{"compound": "K₂RuO₂Cl₄", "space_group": "I4/mmm", "method": "hybrid DFT (HSE06)", "calculated energy gap [eV]": 3.18}
{"compound": "MgZnSe2", "space_group": "Pmma", "method": "hybrid DFT (HSE06)", "calculated energy gap [eV]": 2.59}
{"compound": "Ir5Pt3", "space_group": "P4/mmm", "system": "at 7.5 GPa", "method": "r2SCAN-L", "calculated energy gap [eV]": 0.00}
{"compound": "La₂NbAsO₈", "space_group": "I-4m2", "system": "under biaxial strain of +1% in the (100) plane", "method": "revM11", "calculated energy gap [eV]": 11.53}
{"compound": "SnSi2", "space_group": "Imma", "system": "at 2 GPa", "method": "mBEEF", "calculated energy gap [eV]": 0.00}
{"compound": "Zn₃GaAlS₆", "space_group": "R3m", "method": "HISS", "calculated energy gap [eV]": 0.84}
{"compound": "Ba₂ZrMnO₆", "space_group": "Fm-3m", "method": "SCAN", "remark": "not the ground state", "calculated energy gap [eV]": 2.10}
{"compound": "Ga6Se5S", "space_group": "P3m1", "system": "+1.6% uniaxial strain along [1-100]", "method": "HSE06+D3(BJ)", "calculated energy gap [eV]": 1.66}